First-principles data

According to OFR2, La2Ru5Si4 (space group Fmmm, orthorhombic) (remark: doubtful: it includes the strain energy of another functional's geometry) has a heat of formation of -0.75 eV per atom. According to rev-vdW-DF2, a Cu dopant on a Pt site in Y4PtAl3 (space group Pmm2, orthorhombic) (1 of 4 replaced) (remark: doubtful: it includes the strain energy of another functional's geometry) has a substitution energy E_sub of 2.13 eV. At the LAK level, CsRbBr2F12 (space group R-3m, rhombohedral) (remark: doubtful) shows a harmonic mean of the directional hole effective masses of 6.923 mₑ. At the r2SCAN level, an In dopant on a Hg site (site 2 of 2) in Cd3Hg2ZnSe6 (space group Pm, monoclinic) (1 of 4 replaced) shows a unit cell dimension a of 7.466 Å, a unit-cell parameter b of 4.304 Å, a cell length c of 10.58 Å, a ⟨dNN⟩ (dopant site, 4-fold coordination) of 2.651 Å and a relative change in volume per atom of 1.303 %. At the PBEsol level, the (010) face of Mg2Rh (space group Cmcm, orthorhombic) (13.6 Å thick film) shows a calculated VBM–CBM gap of 0.00 eV. According to HSE06, an Y dopant on a Sc site in Sc2Ir6B (space group Fm-3m, cubic) (1 of 8 replaced) has a substitution energy E_sub of 0.66 eV. At the PBEsol+DMFT level, HfVS4 (space group P-3m1, trigonal) shows a max. long-lived d moment (PM state) of 0.850 Bohr magnetons and a maximum short-time (τ = 0) d-shell moment of 1.900 Bohr magnetons. At the HSE12s level, Sr2Au7Zn (space group P-4m2, tetragonal) shows a density of states N(E) averaged over approximately EF ± 0.4 eV of 0.336 states/eV per atom.